Computed values

[HISS] PdAuSn (I4mm), on the lattice of AgAuSn (remark: doubtful): average vF = 10.31 10⁵ m/s
[r2SCAN+D3(BJ)] BiSbAs₂ (R3m), -1% uniaxial strain along [1-100] (remark: doubtful): average vF = 5.024 10⁵ m/s